compound  system  theory  remark  lg θ$_{eq}$ for molecular adsorption at 250 °C, with no reactions considered
methylated amorphous SiO2 (a model of SiOCH), with 2.8 Si-CH3 and 1.4 OH per nm²  tricarbonyl(1,3-cyclohexadiene)ruthenium adsorbed, 1.45 nm² cell, gas at 10 Pa  transition-state theory on rev-vdW-DF2//r2SCAN+rVV10  not checked against measurements; one patch of a glass that a learned potential made; the slab may have a lower form  -9.5